Task: estimate the LDA result for ordered PbSi1.5Ge2.5 [Imm2, #44] (remark: doubtful: it includes the strain energy of another functional's geometry).
Answer: E_mix (ref. PbSi4 and PbGe4, both Imm2) -1.710 meV per atom